Simulation summary

crystal	space group	system	functional	remark	result
clean hexagonal La₂O₃(0001)	-	Si atom (in SiH3; bonded to 3 H, and to 2 La of the surface) of reacted Si2H6 (split into SiH3 (on O) and SiH3 (on La)), coverage 0.83 per nm²	HSE06 ΔSCF on r2SCAN+rVV10 geometries	its lab check passed, but had no case like this; other products may be lower; a little less sure, as it converged slowly	Si 2p3/2 BE (vs. E_vac of the adsorbate-free surface, one-point calibration to experiment) 103.83 eV
the reaction H2* → 2 H* on Ir(111) precovered with 2.9 PF3 per nm²	-	1.03 nm² cell	optB88-vdW//rev-vdW-DF2	not checked against measurements	ΔE_r (each adsorbed species calculated separately) -0.77 eV
bare bixbyite-type Y₂O₃(111)	-	ligand transfer O* + SiF4 → O-SiF3* + F*, which hands F to a top Y atom (originally bonded to 5 O), 1.94 nm² cell	r2SCAN+rVV10	not checked against measurements; the barrier may be largely the molecule's release from another site; the ligand ends on another atom	ΔE‡ relative to the adsorbed state 0.32 eV; saddle-point energy relative to the separated reactants -2.14 eV; reverse barrier 0.73 eV
Cl/4H-SiC(11-20) at 14.9 Cl per nm², starting from the bare surface	-	removal of one surface atom as CCl4(g), 1.07 nm² cell	rev-vdW-DF2//r2SCAN+rVV10	not checked against measurements; a rebuilt layer, which a real surface needn't reach; an upper bound	ΔE_rem (minimum over sites found, any ligands supplied by the surface) 6.30 eV
α-quartz SiO₂(0001) at a coverage of 9.7 F nm⁻²	-	etch step (*O)SiF3 + *Si-F → *O-*Si + SiF4(g) (SiF4 leaving, with a neighbour's F; once the site has reacted with 1 HF), 1.44 nm² cell	transition-state theory on HSE06-D3(BJ)//r2SCAN+rVV10	r2SCAN+rVV10 missed its lab check on barriers	barrier-crossing rate constant at 25 °C, expressed as log10(k/s⁻¹) -39.5; barrier-crossing rate constant at 250 °C, expressed as log10(k/s⁻¹) -17.6; barrier-crossing rate constant at 600 °C, expressed as log10(k/s⁻¹) -5.9
the reaction AlCpCl2* → AlCl2* + (Cp)* on Al-terminated NiAl(100)	-	-	harmonic transition-state theory on rev-vdW-DF2	this method missed its lab check on barriers; an adsorbate's ring lies on the surface, and has nearly left its metal	log₁₀ of the forward rate constant k_f (s⁻¹) at 200 °C 12.4; log₁₀ of the forward rate constant k_f (s⁻¹) at 300 °C 12.6; log₁₀ of the forward rate constant k_f (s⁻¹) at 400 °C 12.7
a-Ga-Zn-O (cation ratio Ga:Zn = 1:2)	-	O atom (bonded to 4 Zn; 2.84 Å from the defect) at an O vacancy (charge +2; the missing O was bonded to 2 Ga and 2 Zn; nearest metals Zn at 2.1 Å, Ga at 2.5 Å, Ga at 2.6 Å, Ga at 2.6 Å and Zn at 2.7 Å)	HSE06 on r2SCAN geometries	such values missed their lab check; a learned potential made the glass	NQCC C_Q for ¹⁷O 2.66 MHz
amorphous In-Ga oxide (In:Ga = 1:2)	-	O atom (bonded to 1 In and 2 Ga; to 2 In and 2 Ga without the defect; 3.95 Å from the defect) at interstitial H (charge -1; as H on metal; nearest metals In at 1.8 Å, In at 2.0 Å, Ga at 2.7 Å, Ga at 2.9 Å and Ga at 3.0 Å)	r²SCAN	such values missed their lab check; a learned potential made the glass; usually not the lowest form at this charge	NQCC C_Q for ¹⁷O 3.96 MHz; electric-field-gradient (EFG) asymmetry η 0.87
clean (110) surface of tungsten	-	band of the twist of CH2 bonded to C and Ru (mixed with the rock of CH2 bonded to C and Ru; 2 modes per cell) at the reacting site after the step Ru(dmbd)(CO)3 → Ru(dmbd)(CO)2* + CO* (dmbd = 2,3-dimethylbutadiene), 1.1 nm² cell	rev-vdW-DF2	not checked against measurements; the product may have lower forms	IR band intensity per simulation cell (electric field along the surface normal) 2.4 km/mol
an O vacancy near the interface of amorphous SiO2 on monolayer MoS2	-	3.2 Å into the amorphous SiO2 from interface 1, total charge +1, reaction: Si-H-Si → Si-Si + H on a nearby anion	r2SCAN+rVV10 + harmonic transition-state theory	one path at one site in one model; only H's modes are counted; no tunnelling; not checked against measurements	KIE (k_H/k_D) of the forward reaction at 125 °C 1.7; KIE (k_H/k_D) of the forward reaction at 400 °C 1.5
bilayer of GaSe-type GaInTe2 (Te-Ga-In-Te from the bottom) in AbbA BaaB stacking	-	sites lettered from the bottom, anions in capitals	HSE06 on r2SCAN+rVV10 geometries	not checked against measurements	highest valence-band energy minus the top-side vacuum energy, at 0.12 of the way from the Γ point to the K point -5.537 eV; layer 1 contribution to the VBM (layers counted from the bottom) 42 %; layer 2 contribution to the VBM (layers counted from the bottom) 58 %; CBM energy at the M point referenced to the top-surface vacuum level -4.018 eV; layer-projected weight of the conduction band minimum (CBM) on layer 1 from the bottom 59 %; layer-projected weight of the conduction band minimum (CBM) on layer 2 from the bottom 41 %
hydroxylated wurtzite ZnO(0001), with 5.6 bridging OH per nm²	-	reaction O-H* + InMe2(dmp) → O-InMe(dmp)* + CH4 (first ligand exchange; dmp = 3-dimethylaminopropyl), 1.08 nm² cell	r2SCAN+rVV10	not checked against measurements; the polar slab has an unscreened field	reactant adsorption energy (negative if bound) -1.07 eV; energy of the separated products relative to the separated reactants -1.73 eV; overall reaction energy at the best site found, separated reactants to separated products -1.93 eV; E_rxn with the gaseous product still adsorbed, relative to the separated reactants -2.00 eV; energy cost of desorbing the gaseous product from the surface 0.26 eV
substitutional P on the W site in freestanding 2H-WS₂ monolayer	-	-	dielectric-dependent range-separated hybrid r2SCAN	-	maximum stable defect charge q_max 1 e; minimum stable defect charge q_min -1 e
pre-reaction complex of the gas-phase ligand exchange SiH₂F₂ + BH₃ → SiH₃F + BH₂F	-	singlet	ωB97X-D3(BJ)	-	distance between the Si and F atoms whose bond is broken in the reaction 1.59 Å; MBO of the Si–F bond that breaks in the reaction 1.14; distance between the B and H atoms whose bond is broken in the reaction 1.23 Å; MBO of the B–H bond that breaks in the reaction 0.68; Si–H distance (bond formed in the reaction) 1.92 Å; MBO(Si–H) for the bond formed during the reaction 0.27
AlN	-	complex of a substitutional scandium impurity at the aluminum site and a substitutional zirconium impurity at the aluminum site, charge -1, spin 1, about Cs symmetry, nucleus: Al with 4 N at 1.84 to 1.90 Å, 3.19 Å from the atom with the most spin, mean of 2 alike	DD-PBE0 on HSE06 geometries	-	²⁷Al quadrupolar coupling constant -3.01 MHz; integrated spin magnetization in the atom's Voronoi volume 0.007 electrons
ZnInGaO₄	R3m, #160	substitutional manganese impurity at the indium site, ordered model, charge +1, 3 unpaired electrons, no free-carrier scattering, 1e20 defects/cm³	r2SCAN + T-matrix and Boltzmann transport	this method missed its lab check on dopants that give free carriers; the defect's scattering is probably a little low; leaves out scattering by the defect's spin or reorientation; the change in the bonds probably reaches beyond the atoms calculated; the real, disordered material conducts heat much less well	average phonon-defect scattering rate at 0.5 THz due to force-constant changes only 0.0080 ns⁻¹; average phonon-defect scattering rate at 1 THz due to force-constant changes only 0.12 ns⁻¹; average phonon-defect scattering rate at 1.5 THz due to force-constant changes only 0.72 ns⁻¹; average phonon-defect scattering rate at 2 THz due to force-constant changes only 2.4 ns⁻¹; average phonon-defect scattering rate at 3 THz due to force-constant changes only 39 ns⁻¹; average phonon-defect scattering rate at 4 THz due to force-constant changes only 34 ns⁻¹
AlAs	F-43m	recoiling As atom, bonded to 4 Al, 144-atom cell at 0 K, kicked along [1 0.08 0.09], 55° from pointing at a bonded neighbour, on a line that passes 1.5 Å from the Al atom 4.5 Å ahead, one trajectory after a recoil of 14.3 eV	r2SCAN molecular dynamics	-	PKA kinetic energy at t = 6.74 fs 13.44 eV; PKA kinetic energy at t = 8.65 fs 12.95 eV; PKA kinetic energy at t = 12.59 fs 11.78 eV; PKA kinetic energy at t = 18.9 fs 9.92 eV; PKA kinetic energy at t = 28.21 fs 7.80 eV; PKA kinetic energy at t = 41.62 fs 5.65 eV
Pb single atom + V_S(top) in free-standing 1T-ZrS₂ monolayer	-	where it lands from below	r2SCAN+rVV10	-	Bader charge of Pb 1.04 e; shortest Pb–S interatomic distance 2.69 Å; shortest Pb–Zr interatomic distance 3.34 Å
monoclinic HfO2	P21/c	Ti on Hf's site next to interstitial Li, net spin 0 μB at charge +1 and 1 μB at charge 0	HISS	the host also self-traps holes; such values missed their lab check	E_em^vert (h⁺ capture, initial q = 0) 2.42 eV; vertical absorption energy for exciting a valence band electron to the defect at charge +1 4.79 eV
amorphous oxide with a metal composition of In:Ga:Zn = 2:1:1	-	Zn atom (bonded to 5 O; to 4 O without the defect; 3.43 Å from the defect) at an O vacancy with one H 2.2 Å away (charge -1; as H on metal; the missing O was bonded to 1 In and 2 Ga; the metals nearest to the vacant site are Ga at 1.0 Å, Ga at 1.8 Å, In at 2.7 Å, In at 3.0 Å and Zn at 3.4 Å)	r²SCAN	not checked against measurements; a learned potential made the glass; metals trap two of the electrons, and in HSE06 such forms are almost never as stable as charge +1; without the cell's charged background, about 0.2 eV higher per unit of positive charge; with the core hole its sign may differ	initial-state chemical shift of the Zn 1s binding energy from its mean in the defect-free film -0.06 eV; Zn 1s binding energy shift without final-state effects, relative to the same atom in the absence of the defect 0.20 eV
amorphous In-Zn oxide (In:Zn = 1:5)	-	O atom (bonded to 4 Zn at 1.92 to 2.01 Å), defect-free, quenched sample 5	r²SCAN	such values missed their lab check; a learned potential made the glass	NQCC C_Q for ¹⁷O 1.95 MHz; electric-field-gradient (EFG) asymmetry η 0.17
wurtzite AlN with Si on 6.25% of the cation sites and compensating vacancies on 2.08% of the cation sites	-	(0001) film at +2% biaxial strain, one quasi-random Al44Si3N48 cell, uniform polarization reversal through the layered hexagonal structure	LDA	not checked against measurements	ΔE_sw (switching barrier) 238.3 meV per formula unit; energy of the switched state relative to the initial state, with the dopant sites unchanged -0.3 meV per formula unit; switched charge density along c divided by two (P_s) 127.6 μC/cm2
amorphous In-Ga-Zn oxide (In:Ga:Zn = 3:2:1)	-	In atom (bonded to 5 O; to 6 O without the defect; 2.81 Å from the defect) at an O vacancy holding two H (charge 0; as two H on metals; the missing O was bonded to 2 In, 1 Ga and 1 Zn; nearest metals Zn at 1.7 Å, Ga at 2.0 Å, In at 2.8 Å, In at 2.8 Å and In at 3.2 Å)	HSE06 on r2SCAN geometries	such values missed their lab check, which had only other elements; a learned potential made the glass; includes a lasting rearrangement of the glass	¹¹⁵In NMR quadrupolar coupling parameter C_Q 272 MHz
atomic H on the Al-terminated θ-CuAl2(001) surface	-	1.4 H atoms/nm², most stable site	rev-vdW-DF2	-	H height above the topmost atoms of the clean surface 1.95 Å; nearest H–Al separation 1.61 Å; Bader charge on H -0.68 e